First-principles data

## Ni3AgAl4(11-20) slab (R3m), t_film = 4.1 Å
PBEsol+DMFT results
max. instantaneous d moment: 1.036 μB

## Ti2RuB2 (P4/mbm), neutral missing Ti atom (V(Ti)), 30-atom supercell
DFT (PBEsol) results
density of states within about 0.4 eV of the Fermi energy: 0.342 states/eV per atom

## SrPt2In3 (Cmcm), (110) surface, 13.5 Å film
r2SCAN meta-GGA results
calculated energy band gap: 0.00 eV

## MgZn4S4Te(11-20) slab (R3m), t_film = 7.9 Å
DFT (PBEsol) results
calculated Eg^dir: 2.075 eV

## ScBiFe2O6 (Amm2), neutral missing O atom (V(O)) (next to 1 Fe), 30-atom supercell
DFT-LDA results
remark: not the ground state
M_tot per cell: 28 μB
max. atomic spin moment ms: 3.837 μB

## SnPtS2Se2 (C2/m), ultrathin sheet, layer number N = 1
r2SCAN+D3(BJ) results
remark: doubtful
electron affinity χ: 4.76 eV

## GaAlSb2 (Pmm2), neutral Al-on-Sb antisite defect (Al(Sb)) (site 1 of 6), 24-atom supercell
r2SCAN meta-GGA results
average outward breathing displacement of the defect's nearest neighbours: -0.072 Å
largest host-atom relaxation distance: 0.096 Å

## RhCo7 (P-6m2), Co-site Al (Al(Co)) (site 1 of 3), 1 out of 21
PBEsol+DMFT results
largest persistent d-electron local moment in the paramagnet: 0.787 μB
max. instantaneous d moment: 1.618 μB

## BaSrAgB2S6 (Cm)
r2SCAN meta-GGA results
R(589 nm): 9.838 %
refractive index at 589 nm: 1.875
Im(ñ) at 589 nm: 0.230
refractive index at 193 nm: 2.386
Im(ñ) at 193 nm: 1.283

## Pd4Zn2GaSn (P4/mmm), Zn-site Al (Al(Zn)) (14-fold site), 1 out of 8
r2SCAN meta-GGA results
density of states within about 0.4 eV of the Fermi energy: 0.347 states/eV per atom

## V4In2CN (P-3m1), C-site P (P(C)), 1 out of 4
DFT-LDA results
density of states within about 0.4 eV of the Fermi energy: 0.801 states/eV per atom

## Y4C5 (Pbam), C-site Si (Si(C)) (site 3 of 3), 1 out of 20
HSE06 hybrid DFT results
density of states within about 0.4 eV of the Fermi energy: 0.237 states/eV per atom

## BaSr2Cu (R3m)
DFT (PBEsol) results
density of states within about 0.4 eV of the Fermi energy: 1.047 states/eV per atom

## Rh5Sn(010) slab (Cmmm), t_film = 17.4 Å
SevenNet-l3i5 (machine-learned potential) results
specific surface energy: 2.18 J m-2

## Ca5Bi2O2 (P4/mmm)
r2SCAN meta-GGA results
conduction-band effective mass: 0.22 m₀

## FePdSb4 (P21/c), (001) surface, 9.6 Å film
r2SCAN meta-GGA results
electron work function: 4.39 eV

## LaLuO3(11-20) slab (P3m1), t_film = 5.6 Å
r2SCAN meta-GGA results
average nearest-neighbor distance ⟨dNN⟩: 2.180 Å
vertical distance between the film's topmost and bottommost nuclei: 4.568 Å
shortest interatomic distance: 2.006 Å

## ZrInSn(001) slab (Cmcm), t_film = 4.2 Å
HSE06 hybrid DFT results
remark: doubtful: it includes the strain energy of another functional's geometry
specific surface energy: 1.08 J m-2

## Mg6Pt2Ag (P-3m1), (10-10) surface, 4.0 Å film
PET-MAD-S 1.6 (machine-learned potential) results
specific surface energy: 0.95 J m-2

## Ga5AlN5P (Cm), neutral P-on-N antisite defect (P(N)) (site 5 of 5), 36-atom supercell, referenced to the pure elements
r2SCAN meta-GGA results
defect formation enthalpy ΔHf: 2.32 eV

## CsNaPH (P3m1), Mg substituting for Na, 1 in 9
r2SCAN+D3(BJ) results
calculated widest gap in the density of states around EF: 0.885 eV
calculated ε(lowest unoccupied) − ε(highest occupied): 0.000 eV

## FeB-type TiB(110) slab, t_film = 6.8 Å
r2SCAN meta-GGA results
average nearest-neighbor distance ⟨dNN⟩: 2.003 Å
vertical distance between the film's topmost and bottommost nuclei: 6.170 Å
shortest interatomic distance: 1.725 Å

## UScS3 (Cmcm), S-site As (As(S)) (site 1 of 2), 16.7% As-doped
DFT-LDA results
density of states within about 0.4 eV of the Fermi energy: 1.364 states/eV per atom
spin polarization near EF: 79.20 %
M_tot per cell: 4.203 μB
max. atomic spin moment ms: 1.858 μB

## Co5Pt3Ni6 (P3m1)
DFT (PBEsol) results
c13: 148.1 GPa
c33: 396.4 GPa
c44: 73.96 GPa
max. atomic spin moment ms: 1.841 μB
Voigt-Reuss-Hill Poisson ratio ν_VRH: 0.317

## Ba2TbNbO6(100) slab (I4/m), t_film = 5.9 Å
HISS results
max. atomic spin moment ms: 5.810 μB

## Co2ZnSi(110) slab (Fm-3m), t_film = 3.9 Å
DFT (PBEsol) results
remark: doubtful: the average over energy may be far from the value at the Fermi level itself, and can even change the other way
density of states within about 0.2 eV of the Fermi energy: 1.497 states/eV per atom

## Cu2Sn3 (P63/mmc), (0001) surface, 6.3 Å film
r2SCAN meta-GGA results
density of states within about 0.2 eV of the Fermi energy: 0.600 states/eV per atom

## IrRhZnSn(110) slab (F-43m), t_film = 4.4 Å
HSE06 hybrid DFT results
remark: doubtful
density of states within about 0.2 eV of the Fermi energy: 0.420 states/eV per atom

## NaCaLuH6 (P-6), neutral He interstitial, 27-atom cell
TASK results
calculated widest gap in the density of states around EF: 4.615 eV
calculated ε(lowest unoccupied) − ε(highest occupied): 4.615 eV

## RbMgSbBr6 (P312), Br-site Cl (Cl(Br)), 16.7% Cl-doped
DFT-LDA results
calculated widest gap in the density of states around EF: 3.016 eV
calculated ε(lowest unoccupied) − ε(highest occupied): 3.016 eV

## Ga2TeS (C2/m), ultrathin sheet, layer number N = 1
DFT-LDA results
remark: doubtful: it includes the strain energy of another functional's geometry
formation energy: -0.45 eV/atom

## Na2Tl3Br5, (100) film, about 13 Å thick (on the ordered crystal's own axes)
DFT (PBEsol) results
electron affinity χ: 3.06 eV